Computed values

## GaN(0001) with a RhAs overlayer
r2SCAN with HSE06 band edges results
remark: this method failed its lab check
electron barrier: 1.22 eV
hole barrier: 1.93 eV

## a-Ta0.6Al0.4O2.1–Si interface
r2SCAN with hybrid band edges results
remark: a learned potential made the glass; this method failed its lab check
electron barrier: 0.922 eV
hole barrier: 4.327 eV

## AlGaN2(0001) with a NiAl overlayer
r2SCAN with HSE06 band edges results
remark: this method failed its lab check
electron barrier: 2.11 eV
hole barrier: 2.07 eV

## Sn(100) on Si2N2O(110) (sinoite structure)
r2SCAN+rVV10 with HSE06 band edges results
electron barrier: 4.08 eV